HSE06 on r²SCAN+rVV10 geometries predicts that tetragonal (P42/nmc) Hf0.5Zr0.5O2 with Gd on 12.5% of the cation sites and compensating vacancies on 3.12% of the O sites (clamped to the polar phase's (001) plane at +2% biaxial strain, in its own lowest orientation, one quasi-random Hf14Zr14Gd4O62 cell) (remark: not checked against measurements; the tetragonal cell is distorted, and is tetragonal only on average; 4f levels left out) has a calculated E_gap (counting any defect levels) of 5.58 eV.